DFT results

Q: What does r²SCAN give for trigonal LaAlInN3 [P3m1, #156]?
A: The hole mass (harmonic mean over directions) is 0.677 m_e.

Q: What does r²SCAN give for cubic Na2TaNbO6 [Fm-3m, #225] (uniaxial strain ∥ [110]: +1%) (remark: doubtful)?
A: The hole mass (harmonic mean over directions) is 1.591 m_e.